Calculated properties

1. MoNi2 (P6/mmm): PET-OMat-S (machine-learned potential) volume per atom 12 Å³ per atom
2. CuInTe2 (I-42d), W substituting for In, 25% W: DFT (r2SCAN) total spin magnetic moment of the cell 1.083 μB, maximum local spin moment 0.822 μB
3. HfPdCuGa (F-43m): DFT (r2SCAN) volume per atom 15 Å³ per atom
4. ZrRuCo2B (P4/mmm), neutral missing Co atom, 30-atom cell, μi = μi(pure element): r2SCAN+rVV10 formation energy E_f 0.8 eV
5. CdBr2 (P63mc), sheet, 1-layer slab: mTASK calculated VBM–CBM gap 5.4 eV; vs experiment: bulk CdBr2 (R-3m): band gap = 4.47 eV
6. Pt2Ag3 (R-3m): DFT-PBEsol elastic constant C33 267.8 GPa, elastic constant C44 35.50 GPa, VRH Poisson's ratio 0.355, polycrystalline longitudinal sound velocity 4.152 km/s, vt (polycrystal) 1.969 km/s, Debye characteristic temperature from elastic data 263.0 K
7. A15 V3Pt (Pm-3n), substitutional Pb on the Pt site, substituted fraction x = 1/8: DFT (r2SCAN) lattice parameter along the a axis 4.810 Å, average distance from the dopant site to its 12 nearest neighbors 2.762 Å, volume change per atom 1.660 %
8. chalcopyrite AgAlS2 (I-42d), Ti substituting for Al, 1 in 8: DFT (r2SCAN) lattice parameter along the a axis 5.711 Å, c-axis lattice parameter 10.48 Å, average distance from the dopant site to its 4 nearest neighbors 2.355 Å, volume change per atom 0.918 %
9. Ca5Pb3(10-11) slab (P63/mcm), 10.4-Å-thick slab: HSE12s E_vac − E_VBM 2.9 eV
10. Ti2W (I4/mmm), neutral W vacancy, 27-atom cell, Ti-rich: r2SCAN+rVV10+SOC (remark: doubtful: it includes the strain energy of another functional's geometry) formation energy E_f 2.3 eV
11. beta-FeSi2, substitutional Co on the Si site (site 1 of 2), substituted fraction x = 1/16: optB88-vdW total spin magnetic moment of the cell 2.999 μB, maximum local spin moment 1.292 μB
12. Ti3Sb(101) slab (I4/mcm), 9.3-Å-thick slab: hybrid DFT (HSE06) average DOS within approximately ±0.2 eV of the Fermi level 0.558 states/eV per atom
13. Sc2RhPd(110) slab (P4/mmm), 6.8-Å-thick slab: hybrid DFT (HSE06) (remark: doubtful: it includes the strain energy of another functional's geometry) surface energy σ 1.4 J m-2
14. Mo2Co2Ni3Si8 (R3m), substitutional Ge on the Si site (site 6 of 8), substituted fraction x = 1/24: DFT (r2SCAN) lattice parameter along the a axis 3.774 Å, c-axis lattice parameter 48.93 Å, average distance from the dopant site to its 10 nearest neighbors 2.664 Å, volume change per atom 0.374 %
15. TaNb2WP4 (Pmm2), neutral Nb vacancy (site 1 of 2), 32-atom cell, from the pure elements: DFT-PBEsol formation energy E_f 4.0 eV
16. ZrTaNb2 (P4/mmm), neutral antisite Zr on the Ta sublattice, 32-atom cell, μi = μi(pure element): rev-vdW-DF2 (remark: doubtful: it includes the strain energy of another functional's geometry) formation energy E_f 0.2 eV